Computed values

amorphous InGaZnO4 quenched at 270 K/ps, O atom (bonded to 2 In and 2 Zn; 3.23 Å from the defect) at an O vacancy (charge 0; the missing O was bonded to 1 Ga and 2 Zn; nearest metals Ga at 1.5 Å, Zn at 1.7 Å, Zn at 1.9 Å, Ga at 2.7 Å and Ga at 2.7 Å) by DFT (r2SCAN) (remark: not checked against measurements; a learned potential made the glass; includes a lasting rearrangement of the glass; with the core hole its sign may differ) → initial-state oxygen 1s core-electron binding energy minus its mean value in the film without defects -0.32 eV, defect-induced initial-state shift in the O 1s binding energy of the same atom -0.04 eV
clean (010) face of orthorhombic NiSi (Pnma, shortest axis b), Si atom (bonded to 2 H and N, and to 2 Ni and Si of the surface) of intact adsorbed SiH3(NiPr2), coverage 0.89 per nm² by PBEsol ΔSCF on r2SCAN+rVV10 geometries (remark: its lab check passed, but had no case like this; the thin slab distorts; the surface is metastable, as it has a lower form) → Si 2p3/2 core-level binding energy (CLBE, Fermi-level reference, aligned to one measured peak) 100.89 eV, Si 2p3/2 chemical shift referenced to the substrate's own Si 2p3/2 line 1.12 eV
isolated slab with 8 metal-atom layers built from bulk non-polar Pbcn ZrO2 in the (011) orientation, indexed on a 5.0 × 5.6 × 5.2 Å cell, with 3 H2O taken up on each face per 38 Å² cell by r2SCAN+rVV10 (remark: not checked against measurements; the Pbcn crystal isn't quite a minimum) → surface stress fxx (x along the 5.03 Å cell edge, tensile > 0) 1.38 N/m, surface stress perpendicular to the 5.03 Å cell edge (tensile positive) 3.87 N/m, absolute shear surface stress along the 5.03 Å lattice vector 0.31 N/m
bare Ir(111), Pt atom (bonded to 6 C) of intact adsorbed Pt(MeCp)Me3, coverage 0.98 per nm² by r2SCAN ΔSCF on r2SCAN+rVV10 geometries (remark: not checked against measurements; a charge-transfer final state, so the main line may lie higher; less sure for a transition metal in a compound) → core-level Pt 4f7/2 binding-energy shift (relative to Pt bonded to 8 C in gaseous Pt(MeCp)Me3, after adding the adsorbate-free surface's work function) -0.12 eV, final-state (screening) part of the Pt 4f7/2 shift (relative to Pt bonded to 8 C in gaseous Pt(MeCp)Me3, after adding the adsorbate-free surface's work function) -2.41 eV
the gas-phase silylation TiCl4 + SiH2Cl2 → Ti(SiHCl2)Cl3 + HCl by r2SCAN-D4//ωB97X-D3(BJ) (remark: not checked against measurements) → ΔH‡(298 K) relative to separated reactants on the singlet surface 182.5 kJ/mol
geminal-silanol-terminated α-quartz SiO2(0001) (9.7 OH nm⁻²), etch step (*O)2SiF2 + PF3(g) → (*O)SiF3 + *OPF2 (PF3 breaking the Si-O back bond), 1.44 nm² cell by transition-state theory on HSE06-D3(BJ)//r2SCAN+rVV10 with a ωB97M-V cluster correction (remark: r2SCAN+rVV10 missed its lab check on barriers) → common logarithm of the rate in s⁻¹ per empty site for crossing the barrier from the gas at 1 Torr and 25 °C -51.0, common logarithm of the rate in s⁻¹ per empty site for crossing the barrier from the gas at 1 Torr and 250 °C -28.9, common logarithm of the rate in s⁻¹ per empty site for crossing the barrier from the gas at 1 Torr and 600 °C -17.0, base-10 logarithm of the first-order rate constant in s⁻¹ for reaction of the adsorbed reactant at 25 °C -43.6, base-10 logarithm of the first-order rate constant in s⁻¹ for reaction of the adsorbed reactant at 250 °C -20.3
gaseous [CuBr]2, name: copper monobromide dimer by ωB97M-V//ωB97X-D3(BJ) → weight of Cu-centered 4s orbitals in the rearranged anion's excess-electron orbital 76 %, weight of Br-centered 4p orbitals in the rearranged anion's excess-electron orbital 11 %, weight of Cu-centered 3d orbitals in the rearranged anion's excess-electron orbital 4 %, part of the additional electron's orbital in the structurally rearranged anion not attributable to the isolated atoms' occupied shells 6 %, √⟨r²⟩ for the orbital holding the added electron in the rearranged anion 2.2 Å
gas-phase reaction Mg(acac)2(PMe3) → Mg(acac)2 + PMe3, acac: acetylacetonato by a collision-limit estimate on ωB97M(2)//PBE0-D3(BJ) (remark: not checked against measurements; at the collision or kT/h limit) → log10 k∞ (s⁻¹), upper bound, 200 °C 13.0